Calculated properties

| crystal | space group | method | Poisson's ratio (Hill average) | longitudinal speed of sound in a polycrystal [km/s] | transverse speed of sound in a polycrystal [km/s] | elastic Debye temperature [K] | experimental value |
|---|---|---|---|---|---|---|---|
| diamond-cubic germanium | - | GFN1-xTB (tight binding) | 0.292 | 4.805 | 2.605 | 298.4 | Poisson's ratio = 0.28, longitudinal speed of sound = 5400 m/s (low frequency), transverse speed of sound = 3.1 km/s (293 K), Debye temperature = 375 K (0 K, from elastic constants) |
| Li6VBr8 | Fm-3m | PET-OMat-S (machine-learned potential) | 0.252 | 3.345 | 1.925 | 226.2 | - |